{"compound": "SrCoSi", "space_group": "P4/nmm", "system": "(100) surface, 7.7 Å film", "method": "r2SCAN meta-GGA", "E_vac − EF [eV]": 3.2}